Simulation summary

formula & symmetry & method & electronic density of states N(E$_{F}$) with SO coupling [per eV per atom] \\
\hline
YbAuIn & #189 & r²SCAN & 1.69 \\
AgPb2NpO8 & C2/m & r²SCAN & 0.10 \\